bare (100) face of TiN, Mo(CO)6 adsorbed on a full inhibitor layer of 1-octanethiol (bound by OctSH → C8H17S* + ½ H2; 5.6 per nm²), less one molecule per cell,, 1.78 nm² cell | r2SCAN+rVV10 (remark: its electronic state is in doubt; the reference layer relaxed to a lower form) | smallest separation between an O atom of the molecule and an H atom of an inhibitor: 2.49 Å | height of the precursor's Mo relative to the undisturbed layer's topmost non-H atom: 2.2 Å | net charge of the adsorbed molecule by Bader charge analysis: -0.02 e